r2SCAN+D3(BJ) predicts that potassium sodium niobate (#6) (biaxially strained by -1.5% in the (001) plane) has a theoretical VBM–CBM gap of 2.47 eV.

DFT (PBEsol) predicts that Cs2 Ga1 H4 In1 (#38) has a theoretical VBM–CBM gap of 0.90 eV.

hybrid DFT (HSE06) gives Sr2HfO4 (Pbam) (-3% biaxial strain in the (001) plane) a theoretical VBM–CBM gap of 5.00 eV.

WC gives Ni2 Ru1 W1 (#139) a theoretical VBM–CBM gap of 0.00 eV.

hybrid DFT (HSE06) predicts that As1 Mg4 N6 P1 (#8) has a theoretical VBM–CBM gap of 4.51 eV.

hybrid DFT (HSE06) gives Be1 Cd1 Se2 (#8) (biaxially strained by -0.75% in the (010) plane) a theoretical VBM–CBM gap of 2.57 eV.

hybrid DFT (HSE06) predicts that Al1 Bi2 Ga3 P2 (#5) has a theoretical VBM–CBM gap of 0.77 eV.

DFT-LDA gives Ga1 Hf2 Sb3 (#115) (under 3 GPa) a theoretical VBM–CBM gap of 0.00 eV.

HISS gives SrAu2AgAl2 (P-3m1) a theoretical VBM–CBM gap of 0.00 eV.

DFT-LDA predicts that Pd7In (Fm-3m) has a theoretical VBM–CBM gap of 0.00 eV.

r2SCAN0 gives Hg3 Mg3 S5 Te1 (#156) (lattice parameters set to Cd3Mg3S5Te values) a theoretical VBM–CBM gap of 0.95 eV.

DFT-LDA gives Ir1 Pt1 Sc1 Sn1 (#119) a theoretical VBM–CBM gap of 0.00 eV.

DFT (r2SCAN) gives Ba2 Cu1 F1 O2 (#166) (biaxially strained by +1% in the (0001) plane) a theoretical VBM–CBM gap of 2.48 eV.

DD-r2SCANH gives O6 Sc2 Sn1 Zn1 (#146) (+2% [0001] uniaxial strain, lateral dimensions fixed) a theoretical VBM–CBM gap of 5.74 eV.

DFT (PBEsol) predicts that C7 Ge1 Si6 (#119) has a theoretical VBM–CBM gap of 1.24 eV.

WC gives SrSiO3 (R-3) a theoretical VBM–CBM gap of 5.06 eV.

DFT-LDA gives Hf2 Se6 Sn1 (#164) ((0001) in-plane biaxial strain of +1.5%, no out-of-plane cell relaxation) a theoretical VBM–CBM gap of 0.16 eV.

hybrid DFT (HSE06) predicts that Mo1 Ta5 Ti2 (#139) has a theoretical VBM–CBM gap of 0.00 eV.

DFT (r2SCAN) predicts that gamma′-Ni3Al (Pm-3m) (+0.8% biaxial strain in the (001) plane) has a theoretical VBM–CBM gap of 0.00 eV. Experimentally, unstrained Ni3Al (Cu3Au type, Pm-3m) has a band gap of 0 eV (a metal, no gap).

DFT (r2SCAN) gives Sr4GeTeI2 (P2/m) (+3% uniaxial strain along [100]) a theoretical VBM–CBM gap of 0.38 eV.

r2SCAN+D3(BJ) gives Ca2 In2 S5 (#164) (biaxially strained by -0.8% in the (0001) plane) a theoretical VBM–CBM gap of 1.22 eV.

DFT (r2SCAN) predicts that C6 Mo1 Si2 W3 (#156) has a theoretical VBM–CBM gap of 0.00 eV.

DFT-LDA gives Ag1 Al1 (#51) a theoretical VBM–CBM gap of 0.00 eV.

MS2 predicts that Ga2NAs (P-4m2) (+3% shear strain between [110] and [001]) has a theoretical VBM–CBM gap of 0.00 eV.

hybrid DFT (HSE06) predicts that Ge1 Si4 Sn1 (#44) (under 1 GPa) has a theoretical VBM–CBM gap of 0.86 eV.

hybrid DFT (HSE06) gives Au1 In1 Pd4 (#12) (under 9 GPa) a theoretical VBM–CBM gap of 0.00 eV.

hybrid DFT (HSE06) predicts that Ge2 Si1 Sn5 (#35) has a theoretical VBM–CBM gap of 0.00 eV.

DD-PBE0+SOC gives Br3 Cl1 Cs1 O1 V1 (#1) (lattice parameters set to RbVOBr3Cl values) a theoretical VBM–CBM gap of 2.62 eV.

hybrid DFT (HSE06) predicts that Hf1 O3 Zn1 (#161) has a theoretical VBM–CBM gap of 5.39 eV.

hybrid DFT (HSE06) predicts that As4 Be1 Ge2 Zn1 (#121) has a theoretical VBM–CBM gap of 0.46 eV.

DFT-LDA predicts that Mo2 Se6 Ti1 (#12) (lattice parameters set to Zr2TiSe6 values) has a theoretical VBM–CBM gap of 0.00 eV.

hybrid DFT (HSE06) predicts that Cu2 Pb1 Se2 Si1 Te2 (#5) has a theoretical VBM–CBM gap of 1.41 eV.